[DD-RSH-CAM] Dy2O3 [Ia-3], interstitial Ta (remark: this charge state isn't settled): distance from the Ta atom to its nearest neighbour, O (charge -3) = 2.25 Å